Calculated properties

At the HSE06 hybrid DFT level, MoB2S4 in P-6m2 shows a theoretical band-gap energy of 2.05 eV. According to r2SCAN+rVV10, GaHg2Cl5 in P2/c has a theoretical band-gap energy of 3.08 eV. According to HSE06 hybrid DFT, NbKS2 in P6_3/mmc has a theoretical band-gap energy of 1.16 eV. According to DD-r2SCANH with spin-orbit coupling, SbSe2 in C2/m has a theoretical band-gap energy of 1.11 eV. At the r2SCAN meta-GGA level, Sc2Bi2La2Sr3O7 in I4/mmm shows a theoretical band-gap energy of 0.00 eV. At the HSE06 hybrid DFT level, SnGa2MnN4 in I-42m shows a theoretical band-gap energy of 1.26 eV. According to DD-r2SCANH with spin-orbit coupling, SnIn2ZnP4 in I-42m has a theoretical band-gap energy of 1.57 eV. According to HSE06 hybrid DFT, In3O3(BO3) in P63/m has a theoretical band-gap energy of 3.48 eV. According to DD-r2SCANH with spin-orbit coupling, AlIrOsSi3 in Aea2 has a theoretical band-gap energy of 1.22 eV. At the r2SCAN meta-GGA level, ordered CuIn1.5Al0.5 in P4/nmm shows a theoretical band-gap energy of 0.00 eV. According to HSE06 hybrid DFT, Sr2AuSb in Fm-3m has a theoretical band-gap energy of 0.85 eV. According to HSE06 hybrid DFT, Ti3GeO8 in P-4m2 has a theoretical band-gap energy of 3.69 eV. At the r2SCAN meta-GGA level, Lu2O2(SO4) in C2/c shows a theoretical band-gap energy of 6.05 eV. According to HSE06 hybrid DFT, Pd2NiCu3O6 in I4_122 has a theoretical band-gap energy of 2.94 eV. At the HSE06+D3 level, Na2BaBi2 in R-3m shows a theoretical band-gap energy of 0.00 eV. At the HSE06 hybrid DFT level, Zn2OSe in I-42d shows a theoretical band-gap energy of 1.83 eV. At the HSE06 hybrid DFT level, Mo2SnO8 in C2/m shows a theoretical band-gap energy of 3.89 eV. At the HSE06 hybrid DFT level, Ca4O2F6 in Cmmm shows a theoretical band-gap energy of 5.96 eV. At the r2SCAN meta-GGA level, In3S4 in Fd-3m shows a theoretical band-gap energy of 0.00 eV. At the HSE06 hybrid DFT level, MgZn2As2 in I41/acd shows a theoretical band-gap energy of 1.36 eV. At the HSE06 hybrid DFT level, Te3Se in P3m1 (remark: without spin-orbit coupling) shows a theoretical band-gap energy of 0.42 eV. At the HSE06 hybrid DFT level, RhPO4 in Cmcm shows a theoretical band-gap energy of 2.52 eV. At the HSE06 hybrid DFT level, Th2ZrS6 in P-62m shows a theoretical band-gap energy of 0.65 eV. At the r2SCAN meta-GGA level, AlIrSi6 in R-3 shows a theoretical band-gap energy of 0.60 eV. At the r2SCANh level, MgGa(CN2)2(OH) in P1 shows a theoretical band-gap energy of 4.08 eV. At the HSE06 hybrid DFT level, Be2AlPSe2 in P63mc shows a theoretical band-gap energy of 3.03 eV. At the HSE06 hybrid DFT level, HgMg2Te3 in P3m1 shows a theoretical band-gap energy of 1.37 eV. According to r2SCAN+U, Mo2O5 in Cmm2 has a theoretical band-gap energy of 1.10 eV. At the PBE0 level, NbLuRa2O6 in Fm-3m shows a theoretical band-gap energy of 5.34 eV. According to r2SCAN meta-GGA, ZnCo7B4 in Amm2 has a theoretical band-gap energy of 0.00 eV. At the DD-RSH-CAM with spin-orbit coupling level, inverse spinel SnMg2O4 in Imma shows a theoretical band-gap energy of 6.21 eV. At the r2SCAN meta-GGA level, SrCs3SiS4I in P2_1/c shows a theoretical band-gap energy of 3.69 eV.